B-for-Si substitution at plane 3, site 1 (4-fold coordinated by Si) in a-Ti0.50Si0.50-on-Si contact sample 26
functional: r2SCAN (our DFT code, on VASP's structure, k points: 4)
segregation energy E_seg from the bulk: -0.911 eV
electron injection barrier shift: 0.336 eV